Calculated properties

IrAl3 (P42/mnm), (100) surface, 16.3 Å film
functional: r2SCAN+D3(BJ)
surface energy: 2.26 J/m²

KNa2Ag3P2 (R-3m, no. 166), neutral Na-on-K antisite (Na_K), 32-atom cell
functional: r2SCAN
mean outward shift of the defect site's first shell of neighbours: -0.021 Å
largest shift of a host atom: 0.044 Å

GaAl4B3P8 (Cm, no. 8)
functional: r2SCAN+D3(BJ)
calculated widest gap near the Fermi level: 1.081 eV
calculated gap between filled and empty levels: 1.081 eV

SnGeSi2O8 (P-4), N substituting for O (next to 1 Si), 1 in 16
functional: PBEsol
lattice constant a: 5.064 Å
lattice constant c: 7.788 Å
mean distance from the doped site to its nearest neighbour: 1.729 Å
change in volume per atom: 0.653 %

In6GaBi2 (C2/m, no. 12)
functional: PBEsol
volume: 26.4 Å³ per atom

TaIr8 (I4/mmm, no. 139), (100) surface, 8.2 Å film
functional: r2SCAN
surface energy: 3.15 J/m²

Np2TaRh9 (P-3m1, no. 164)
functional: SOGGA
remark: doubtful: the cell isn't fully relaxed
density of states within about 0.4 eV of the Fermi level: 2.013 states/eV per atom
largest spin moment on one atom: 0.000 μB
energy of mixing from NpRh3 and TaRh3 in the Pm-3m structure: 8.352 meV/atom

Mg2Ir5ZnB2 (P4/mbm, no. 127), neutral Ir-on-Zn antisite (Ir_Zn), 40-atom cell, from the pure elements
functional: PBEsol
remark: doubtful
formation energy: 1.56 eV

CaZnIn (Pnma, no. 62)
functional: r2SCAN
lattice constant a: 7.449 Å
lattice constant b: 4.674 Å
lattice constant c: 8.145 Å

ZrAgAl, (001)-oriented film, about 11 Å thick (on the ordered crystal's own axes), with Cu for the outermost Ag
functional: HSE06
density of states within about 0.2 eV of the Fermi level: 0.389 states/eV per atom

RhCu2Zn5 (C2/m, no. 12)
functional: r2SCAN
lattice constant a: 5.395 Å
lattice constant b: 5.395 Å
lattice constant c: 7.612 Å

Fe4PtNi3 (R3m, no. 160), (11-20) surface, 5.1 Å film
functional: PBEsol
mean distance to the nearest neighbour: 2.392 Å
distance between the film's outermost nuclei: 4.123 Å
shortest distance between two atoms: 2.341 Å